Calculated properties

Q: What does DFT-r2SCAN give for TiV₃In₂Ge₂ (space group P3m1, trigonal)?
A: The density of states within about 0.2 eV of the Fermi level is 0.868 states/eV per atom.

Task: estimate the DFT-PBEsol result for HgPb₂Sn₂Te₅ (space group R3m, rhombohedral).
Answer: density of states within about 0.2 eV of the Fermi level 0.262 states/eV per atom

Q: What does PBEsol+SOC give for ZrCu₂Sb (space group P6₃/mmc, hexagonal)?
A: The density of states within about 0.2 eV of the Fermi level is 0.589 states/eV per atom.

Task: estimate the DFT (LDA) result for a two-dimensional structure of TaSSe.
Answer: density of states within about 0.2 eV of the Fermi level 0.807 states/eV per atom

Task: estimate the rMS-RPBEl result for Al₅N₃PAs (space group R3m, rhombohedral) (same cell size and shape as Ga₅N₃PAs) (remark: doubtful).
Answer: density of states within about 0.2 eV of the Fermi level 0.077 states/eV per atom

Q: What does DFT-PBEsol give for half-Heusler MgCuSb (+3% biaxial strain parallel to (001), zero out-of-plane strain)?
A: The density of states within about 0.2 eV of the Fermi level is 0.159 states/eV per atom, the mean Fermi velocity is 6.547 10⁵ m/s, the energy relative to the unstrained cell is 16.92 meV/atom and the mean in-plane stress, positive in tension is 4.343 GPa.

Q: What does DFT-PBEsol give for Tl₂PBi (space group I-42d, tetragonal)?
A: The density of states within about 0.2 eV of the Fermi level is 0.141 states/eV per atom.

Task: estimate the HSE12s result for Sr₂AgBi (space group P4/mmm, tetragonal) (initial space group P4/mmm, form 2).
Answer: density of states within about 0.2 eV of the Fermi level 0.241 states/eV per atom and mean Fermi velocity 6.397 10⁵ m/s

Task: estimate the vdW-DF2 result for Zr₃Si (space group Pmmn, orthorhombic).
Answer: density of states within about 0.2 eV of the Fermi level 0.797 states/eV per atom

Q: What does DFT-r2SCAN give for GeMoF₆ (space group R-3, rhombohedral)?
A: The density of states within about 0.2 eV of the Fermi level is 0.867 states/eV per atom, the spin polarisation near the Fermi level is 100 % and the largest spin moment on one atom is 1.770 μB.

Q: What does rMS-RPBEl give for CoNiGe2Si2 (space group R3m) (+1% biaxial strain in the (0001) plane)?
A: The density of states within about 0.2 eV of the Fermi level is 0.208 states/eV per atom.

Task: estimate the DFT (LDA) result for SrLi2Pt (space group Cmcm).
Answer: density of states within about 0.2 eV of the Fermi level 0.299 states/eV per atom

Task: estimate the DFT-r2SCAN result for Co4PtCu (space group Pmm2).
Answer: density of states within about 0.2 eV of the Fermi level 0.663 states/eV per atom, spin polarisation near the Fermi level -61.95 % and largest spin moment on one atom 2.097 μB

Task: estimate the DFT (LDA) result for Sn₆Si₃C (space group I-4m2, tetragonal) (at p = 2 GPa) (remark: doubtful).
Answer: density of states within about 0.2 eV of the Fermi level 0.190 states/eV per atom

Q: What does DFT-PBEsol give for Fe₄Co₃Pt₂ (space group Imm2, orthorhombic)?
A: The density of states within about 0.2 eV of the Fermi level is 0.845 states/eV per atom, the spin polarisation near the Fermi level is -53.23 % and the largest spin moment on one atom is 2.801 μB.

Task: estimate the DFT-PBEsol result for FeCoZn (space group P3m1, trigonal).
Answer: density of states within about 0.2 eV of the Fermi level 0.972 states/eV per atom, spin polarisation near the Fermi level -56.58 % and largest spin moment on one atom 2.501 μB